Computed values

2H-CSi (No. 186) by Vashishta (force field) -> relative energy vs. the sphalerite-type polymorph 18.92 meV atom⁻¹